Simulation summary

Task: estimate the TASK result for interstitial H near a-SiO2 on a-InGaZnO4, model 2 (2.0 Å into the amorphous SiO2 from interface 2, bonded to 1 O at charge +1, bonded to 1 Ga + 1 In at charge -1) (remark: one site in one model; shallow levels aren't counted).
Answer: stable charge across the gap of amorphous InGaZnO4 1 e

Task: estimate the HISS result for W on Ga's site with added H near the interface of amorphous Al2O3 on amorphous InGaZnO4 (6.7 Å into the amorphous InGaZnO4 from interface 1) (remark: one site in one model; shallow levels aren't counted; includes a wider rearrangement of the stack).
Answer: stable charge across the gap of amorphous InGaZnO4 4 e